First-principles data

r2SCAN predicts that SnC3O8 in C2 has an average nearest-neighbor distance at the 4-coordinate Sn site of 2.006 Å.
PBE gives SnSiO4 in F-43m (cell parameters taken from GeSiO4) an average nearest-neighbor distance at the 4-coordinate Sn site of 1.807 Å.
r2SCAN predicts that SnY2SiO7 in Cm has an average nearest-neighbor distance at the 4-coordinate Sn site of 1.953 Å.
r²SCAN+D3(BJ) gives Sn2O3H2 in R-3 (remark: doubtful: the cells may differ in a second way, such as a distortion that only some of them made, so their differences needn't come from the stated change) an average nearest-neighbor distance at the 4-coordinate Sn site of 1.916 Å.
PBE gives Ge5SnN8 in Pm an average nearest-neighbor distance at the 4-coordinate Sn site of 2.004 Å.
r2SCAN predicts that Ge11Sn in Cm has an average nearest-neighbor distance at the 4-coordinate Sn site of 2.594 Å.
PBEsol gives Ge3Sn3N8 in Pm an average nearest-neighbor distance at the 4-coordinate Sn site of 2.023 Å.